Task: estimate the DFT (LDA) result for a neutral indium vacancy (V$_{In}$) in zinc-blende InSb in F-43m (32-atom simulation cell).
Answer: mean outward relaxation of the nearest neighbours around the defect -0.501 Å and largest displacement of a host atom 0.501 Å

Q: What does DFT-PBEsol give for a neutral Zn vacancy (site 1 of 2) in HgZn3S4 in P-4m2 (under +1.2% of biaxial strain in the (001) plane (on the ordered crystal's own axes), 32-atom cell)?
A: The mean outward relaxation of the nearest neighbours around the defect is -0.083 Å and the largest displacement of a host atom is 0.118 Å.

Q: What does DFT-r2SCAN give for a neutral P vacancy in Ga2Al2SbPAs2 in Fmm2 (32-atom cell)?
A: The mean outward relaxation of the nearest neighbours around the defect is -0.137 Å and the largest displacement of a host atom is 0.501 Å.

Task: estimate the DFT-PBE result for a neutral zinc vacancy (V$_{Zn}$) in BeZnO$_2$ in I-42d (32-atom simulation cell).
Answer: mean outward relaxation of the nearest neighbours around the defect 0.182 Å and largest displacement of a host atom 0.184 Å

Q: What does DFT-PBE give for a neutral zinc vacancy (V$_{Zn}$) (site 4 of 5) in MgZn$_5$O$_6$ in Cm (24-atom simulation cell)?
A: The mean outward relaxation of the nearest neighbours around the defect is 0.174 Å and the largest displacement of a host atom is 0.198 Å.

Q: What does DFT-r2SCAN give for a neutral cadmium vacancy (V$_{Cd}$) (next to 3 S and 1 Te) in Cd$_2$MgZnS$_3$Te in Pm (32-atom simulation cell)?
A: The mean outward relaxation of the nearest neighbours around the defect is -0.134 Å and the largest displacement of a host atom is 0.182 Å.

Task: estimate the DFT-r2SCAN result for neutral antisite arsenic on the antimony sublattice (As$_{Sb}$) (site 2 of 4) in InGaAlSb$_2$As in Pm (24-atom simulation cell).
Answer: mean outward relaxation of the nearest neighbours around the defect -0.121 Å and largest displacement of a host atom 0.146 Å

Task: estimate the DFT-PBEsol result for neutral antisite silicon on the zirconium sublattice (Si$_{Zr}$) (8-fold site) in HfZr$_2$SiO$_8$ in I-4 (24-atom simulation cell).
Answer: mean outward relaxation of the nearest neighbours around the defect -0.070 Å and largest displacement of a host atom 0.872 Å

Q: What does DFT-PBEsol give for a neutral nitrogen vacancy (V$_{N}$) (site 1 of 8) in SnGe$_3$Si$_2$N$_8$ in Pm (28-atom simulation cell)?
A: The mean outward relaxation of the nearest neighbours around the defect is -0.146 Å and the largest displacement of a host atom is 0.475 Å.

Q: What does DFT-PBEsol give for a neutral nitrogen vacancy (V$_{N}$) in HfZrCN in P3m1 (36-atom simulation cell)?
A: The mean outward relaxation of the nearest neighbours around the defect is 0.070 Å and the largest displacement of a host atom is 0.117 Å.

Q: What does DFT-PBEsol give for neutral antisite indium on the gallium sublattice in Al2GaInO6 in R3 (40-atom cell)?
A: The mean outward relaxation of the nearest neighbours around the defect is 0.100 Å and the largest displacement of a host atom is 0.159 Å.

Task: estimate the DFT-PBE result for a neutral O vacancy (site 1 of 3) in WTi3O8 in Cmmm (24-atom cell).
Answer: mean outward relaxation of the nearest neighbours around the defect 0.323 Å and largest displacement of a host atom 0.405 Å